Computed values

* K2HgAs6O15 (P3): HSE calculated electronic band gap 3.27 eV
* Bi3Ga5O12 (P1): r²SCAN volume per atom 13.1 Å³/atom